Calculations on TlInBi2F8 in Cm (-0.5% uniaxial strain along [100]) with HSE06@PBE yield a calculated Eg^dir of 4.528 eV.